Calculated properties

We ran PBEsol+SOC on Co4Ti3Fe in Im-3m, No. 229 and found that its magnetic moment is 0.72 μ_B/atom.

We ran r2SCAN+SOC on PbVO2H in P4/mmm, No. 123 (at the lattice parameters of BaVO2H) and found that its magnetic moment is 0.39 μ_B/atom.

We ran HSE12 on Ba2V3O9 in P2_1, No. 4 (+0.5% biaxial strain parallel to (001)) and found that its magnetic moment is 0.07 μ_B/atom.

We ran PBEsol on CoPdNi4 in Cmmm, No. 65 (+2.25% biaxial strain parallel to (001)) and found that its magnetic moment is 0.80 μ_B/atom.

When Fe4PdPt3 in C222, No. 21 is calculated with PBEsol, the magnetic moment is 1.62 μ_B/atom.

We ran HSE03 on tetragonal diiron boride in I4/mcm, No. 140 (at a pressure of 16 GPa) and found that its magnetic moment is 1.65 μ_B/atom. When Fe2B (I4/mcm) at ambient pressure is measured, the saturation moment per atom is 1.27 μB (extrapolated to 0 K).

When RuGe in P6/mmm, No. 191 (at the lattice parameters of FeGe) is calculated with r2SCAN+rVV10, the magnetic moment is 0.44 μ_B/atom.

When BaMnWO6 in P312, No. 149 (uniaxial strain ε = -1% along [11-20]) is calculated with PBEsol, the magnetic moment is 0.33 μ_B/atom.

When CrTiAs2 in P-3m1, No. 164 is calculated with PBEsol, the magnetic moment is 0.00 μ_B/atom.

We ran HSE06 on Li3GdAs2 in P-3m1 and found that its magnetic moment is 1.17 μ_B/atom.

We ran r2SCAN+rVV10 on MgMnO2 in P4/mmm (remark: not the ground state) and found that its magnetic moment is 1.25 μ_B/atom.

When BaRhSbO6 in P312, No. 149 is calculated with optPBE-vdW, the magnetic moment is 0.22 μ_B/atom.